CoIr [Fddd]; LDA+SOC; electronic DOS in a window of about ±0.4 eV centered on the Fermi energy 1.422 states/eV per atom; highest spin moment of any atom 0.787 μB; magnitude of the largest atomic orbital magnetic moment 0.042 μB
ordered Sr1.5Ca0.5SO [P4/mmm]; HSE06 hybrid DFT; V/N 22.1 Å³/atom
Al2In5P7 [R3m]; HLE16; effective mass of electrons 0.14 m0
ordered Al0.5Ga0.5Te [P4/mmm]; HISS (remark: doubtful); mixing energy relative to GaTe and AlTe in the Fm-3m structure -19.88 meV atom⁻¹
ordered Mg0.75Hg0.25O [Pmm2]; PET-OMat-S (machine-learned potential); min. optical phonon freq. at Γ (imag. as negative) 44.56 cm-1
WTaGeSi3 [P4mm], under biaxial strain of +0.8% in the (100) plane; PET-MAD-S 1.6 (machine-learned potential) (remark: without LO-TO splitting); highest phonon wavenumber at q = 0 (without LO–TO splitting) 354 cm-1
LiNa5O6 [R32]; r2SCAN+D3(BJ)-ATM; effective mass of electrons 0.62 m0
ordered SnS0.25Se0.25Te0.5 [R3m], +3.6% biaxial strain in (11-20), no Poisson relaxation; r2SCAN meta-GGA (remark: doubtful: the cells may differ in a second way, such as a distortion that only some of them made, so their differences needn't come from the stated change); min. optical phonon freq. at Γ (imag. as negative) 23.61 cm-1
PbFe2Ba3Se9 [P-3m1]; HSE06 hybrid DFT; net magnetic moment μ 0.44 μB/atom
IrCaSi3 [I4mm]; DFT (PBEsol); enthalpy of formation -0.68 eV/atom
SiCl3 [R-3], at 8 GPa; PET-OMAD-S+D3(BJ) (machine-learned potential); V/N 19.9 Å³/atom
OsRbF6 [R-3]; HSE06 hybrid DFT; highest spin moment of any atom 1.727 μB
Cd2HgMgTe4 [Pmm2]; MACE-MPA-0 (machine-learned potential); bulk elastic modulus 34 GPa
Ba3Sc3Ge2SbO14 [P321]; r2SCAN-L; m_h* (harmonic average over directions) 4.728 m0
silicon carbide [Imm2]; DFT (PBEsol); min. optical phonon freq. at Γ (imag. as negative) 302.4 cm-1; mean phonon thermal conductivity κ_ph at a temperature of 300 K 243.8 W m-1 K-1; directionally averaged lattice thermal conductivity at 300 K without isotope scattering 262.8 W m-1 K-1; vs lab value: SiC (6H, P63mc): thermal conductivity = 4.9 W/(cm K) (300 K)
CaSr5GeO8 [Immm]; vdW-DF3-opt2; V/N 16.3 Å³/atom